Ca substituting for Al paired with Ca substituting for Al in 2H-AlN (charge +1, spin 3/2, about C1 symmetry, nucleus: N with 3 Al at 1.90 to 1.94 Å and 1 Ca at 2.22 Å, 3.82 Å from the atom with the most spin) was studied in HSE06 (remark: the ground state is unsure), where its principal ¹⁴N hyperfine value (smallest in size) equals -4.25 MHz, its principal ¹⁴N hyperfine value (middle in size) equals -4.27 MHz, its principal ¹⁴N hyperfine value (largest in size) equals 31.6 MHz and its core-polarization part of the isotropic ¹⁴N hyperfine coupling equals -11.8 MHz.